DFT results

NaBiO2 (P21/m), (001) surface, 19.4 Å film / DFT (PBE) (remark: doubtful: the cells may differ in a second way, such as a distortion that only some of them made, so their differences needn't come from the stated change) / IP 4.1 eV
ordered Cd$_{0.2}$Zn$_{0.8}$S$_{0.8}$Te$_{0.2}$(010) surface (R3m), film thickness 4.0 Å / DFT (PBEsol) / IP 6.0 eV